When the gas-phase dissociation AlMe2(hfac) → AlMe2 + hfac (hfac: hexafluoroacetylacetonato) is calculated with PBE0-D3(BJ)//ωB97X-D3(BJ) (remark: not checked against measurements), the energy required to break the bond at T = 0 K is 5.84 eV.
When gaseous [Mo(NMe2)5]2 is calculated with ωB97M-V//PBE0-D3(BJ) (remark: a ground state's spin is unsure), the ground-state multiplicity is 3.
We ran RPBE//r2SCAN+rVV10 on the reaction Cu(hfac)2 → Cu(hfac)* + hfac* (Cu(hfac)2 = bis(hexafluoroacetylacetonato)copper) on bare Cu(111) (1.48 nm² cell) (remark: r2SCAN+rVV10 missed its lab check on barriers) and found that its apparent activation energy relative to the separated reactants is 1.24 eV and its largest step barrier relative to a minimum on the path is 0.10 eV.
When Y$_{2}$Ni$_{2}$Ga (space group Immm) (lattice parameters a < b < c) is calculated with DFT-r2SCAN, the cell parameter a is 4.172 Å, the b-axis length is 5.325 Å and the lattice parameter c is 8.264 Å.
When Cl on O's site in monoclinic ZrO2 (space group P21/c) (charge +2, spin 1/2, on the O site with 3 Zr at a mean 2.09 Å, about C1 symmetry, nucleus: O with 3 Zr at 2.05 to 2.18 Å, 2.62 Å from the atom with the most spin) is calculated with r2SCAN on HSE06 geometries (remark: this charge is never the stable one; in a test radical the isotropic part was over 25% off the all-electron value), the a$_{iso}$(¹⁷O) is -15.3 MHz and the ¹⁷O axial hyperfine parameter b with A∥ = a + 2b is -12.9 MHz.
When a Ru atom (in C5H5Ru; bonded to 5 C, and to 4 Pt of the surface) of the adsorbed product of the step RuCp2 → Ru(C5H5)* + C5H5* on bare Pt(111) (coverage 0.94 per nm²) is calculated with r2SCAN+rVV10 (remark: the program warned about the relaxation's electronic state; the product may have lower forms), the smallest bonded Ru–C distance is 2.16 Å, the maximum Ru–C bond length is 2.22 Å, the min. Ru-Pt bond length (to surface) is 2.46 Å, the max. Ru-Pt bond length (adsorbate-substrate) is 2.92 Å and the Δz above the uppermost heavy atom of the adsorbate-free surface is 1.9 Å.
We ran HSE06-D3(BJ)//r2SCAN+rVV10 on the etch step (*O)SiF3 + HCl(g) + H2O(g) → *OH + H2O(g) + SiClF3(g) (HCl breaking the last Si-O back bond, with H2O as the proton's relay; once the site has reacted with 1 HF) on low-quartz SiO$_{2}$ (0001) surface covered with geminal silanols at 9.7 OH groups per nm² (periodic slab with a lateral area of 1.44 nm²) (remark: r2SCAN+rVV10 missed its lab check on barriers; a better way to the gas may need less; a proton is already shared or passed in the adsorbed state) and found that its max(E$_{later}$ − E$_{earlier}$) over all pairs of states on the reaction pathway, desorption included is 1.67 eV.
We ran DFT-r2SCAN on a TiN(001)/a-Ta$_{2}$O$_{5}$/TiN(001) stack with 5.2 × 10¹⁴ cm⁻² of additional O (interface ID: 2) (remark: one small model of the interface) and found that its area-normalized count of N–Ta bonds linking electrode and oxide is 0.9 per nm², its average N-Ta bond length at the electrode/oxide interface, from electrode to oxide is 2.81 Å, its area-normalized count of Ti–O bonds linking electrode and oxide is 10.3 per nm² and its average Ti-O bond length at the electrode/oxide interface, from electrode to oxide is 1.81 Å.
We ran optB88-vdW//rev-vdW-DF2 on the Rh(acac)(CO) surface species (acac = 2,4-pentanedionate) on (211)-oriented Rh (acac: acetylacetonate) (remark: the same calculation in rev-vdW-DF2 missed its lab check) and found that its ΔE$_{form}$ (ref. Rh(s), CH$_{4}$(g), H$_{2}$O(g), H$_{2}$(g)) is 4.51 eV.
When an O atom (neighbours Ga at 1.85 Å (which has 4 O), Zn at 1.97 Å (4 O), In at 2.11 Å (5 O), Zn at 2.46 Å (3 O); 3.19 Å from the defect) at an O vacancy (charge 0; the missing O was bonded to 2 In and 2 Zn; nearest metals Zn at 1.7 Å, Zn at 1.8 Å, In at 2.4 Å, In at 2.7 Å and Zn at 2.7 Å) in amorphous multicomponent oxide with In, Ga and Zn cations in a mole ratio of 5:1:3 is calculated with DFT-r2SCAN (remark: not checked against measurements; a learned potential made the glass; with the core hole its sign may differ), the O 1s XPS binding energy shift (initial-state approximation) referenced to the mean of all O sites in the defect-free film is 0.41 eV and the O 1s binding energy shift in the initial-state approximation, relative to the same atom without the defect is -0.24 eV.
When the N-O pair (N$_{\mathrm{C}}$–O$_{\mathrm{i}}$) in 4H-SiC (4H, C(k) site, q = 0, S = 1/2, approx. Cs symmetry) is calculated with DD-PBE0 on HSE06 geometries (remark: this charge is never the stable one), the total spin population on the C atoms is 0.27 electrons, the total spin population on the N atoms is 0.06 electrons, the total spin population on the O atoms is 0.01 electrons and the total spin population on the Si atoms is 0.67 electrons.
We ran r2SCAN+rVV10 on TiO$_{2}$ (anatase, 8 f.u.) with Ti partially replaced by 1 Mg and 1 W (lowest in energy of the arrangements tried, relaxed to σ$_{ij}$ = 0, P$\bar{4}$2m space group) (remark: not checked against measurements) and found that its lattice constant along the shortest axis is 3.782 Å, its middle value of the three lattice constants is 3.782 Å, its largest lattice constant is 9.644 Å, its unit-cell volume per formula unit (V/Z) is 34.49 Å³ and its Δr$_{max}$ from ideal atomic positions is 0.09 Å.
We ran PBEsol (partly with r2SCAN force constants) + T-matrix and Boltzmann transport on an Er-on-Zn substitution (Er$_{\mathrm{Zn}}$) in ZnInGaO$_{4}$ (space group R3m) (ordered cell, defect charge +1, defect density 1e20 cm⁻³, scattering by free carriers not included) (remark: the same calculation in r2SCAN missed its lab check on dopants that give free carriers; the defect's scattering is probably a little low; the real, disordered material conducts heat much less well) and found that its average defect scattering rate of 0.5 THz phonons from the force-constant difference alone is 0.026 ns⁻¹, its average defect scattering rate of 1 THz phonons from the force-constant difference alone is 0.35 ns⁻¹, its average defect scattering rate of 1.5 THz phonons from the force-constant difference alone is 2.8 ns⁻¹, its average defect scattering rate of 2 THz phonons from the force-constant difference alone is 6.3 ns⁻¹, its average defect scattering rate of 3 THz phonons from the force-constant difference alone is 42 ns⁻¹ and its average defect scattering rate of 4 THz phonons from the force-constant difference alone is 16 ns⁻¹.
When K on Ga's site in β-Ga2O3 (space group C2/m) (on the 4i site with 6 O neighbours at a mean 2.00 Å) is calculated with DFT-HSE06 (remark: the host's gap may be too narrow), the acceptor level (-/0) above E$_{v}$ is 0.64 eV and the acceptor level (-/0) below E$_{c}$ is 3.59 eV.
When a Zn atom (neighbours O at 1.94, 1.98 and 1.98 Å; H at 1.61 Å; nearest metal Zn at 2.82 Å; 1.61 Å from the defect) at interstitial H (charge -1; as H on metal; nearest metals Zn at 1.6 Å, Zn at 1.7 Å, In at 2.6 Å, Ga at 2.9 Å and Zn at 3.2 Å) in amorphous multicomponent oxide with In, Ga and Zn cations in a mole ratio of 2:1:1 is calculated with LAK ΔSCF on r2SCAN geometries (remark: not checked against measurements; a learned potential made the glass; usually not the lowest form at this charge; includes a lasting rearrangement of the glass; without the cell's charged background, about 0.2 eV higher per unit of positive charge), the Zn 2p core-level binding energy shift relative to the Zn average in the defect-free film is 0.22 eV.
We ran r2SCAN+rVV10 on the reaction Mo(C6H6)2 → Mo(C6H6)* + C6H6* on bare Co(0001) (0.84 nm² cell) (remark: crowded by its periodic images; the saddle covers only part of the step) and found that its smallest of the 6 scissile molybdenum–carbon bond distances at the transition state is 2.96 Å, its longest of the 6 scissile Mo–C bond lengths in the TS geometry is 4.71 Å and its lower bound on the saddle-point imaginary frequency is 27 cm^-1.